Calculated properties

## Hf₄AuZnN₂ (space group P6̄m2, no. 187)
HSE06 results
computed bandgap: 0.00 eV

## Ba₂CuO₃ (space group Immm, no. 71)
TASK results
D(E) averaged from about 0.4 eV below to about 0.4 eV above EF: 0.121 states/eV per atom